Simulation summary

TiN(100) (bare) vs. a-Si₃N₄ (NH₂: 4.3 nm⁻², NH: 4.3 nm⁻²), initial uptake of RuO4 after the inhibitor butylamine (100 Pa; a full layer wherever it stays), at 10 Pa precursor
functional: transition-state theory on optB88-vdW//r2SCAN+rVV10 (no better than guessing on published processes)
remark: r2SCAN+rVV10 missed its lab check on sticking probabilities; first steps on ideal surfaces, not a film's selectivity; one patch of a glass that a learned potential made; the slab has a lower form; this approach missed its lab check on selectivity; uptake on Si3N4 may be too low; uptake on TiN(100) is rough
log10 of the uptake rate on TiN(100) over that on Si3N4 (150 °C): 0.4
log10 of the uptake rate on TiN(100) over that on Si3N4 (250 °C): 1.0